DFT results

With r²SCAN, we obtain for InAlSe2 [R3m] a c44 of 23.71 GPa, a Poisson's ratio νH in the Hill approximation of 0.256, a polycrystalline P-wave velocity of 4.027 km s⁻¹, a vt (polycrystal) of 2.307 km s⁻¹ and a θD from elastic constants of 267.0 K.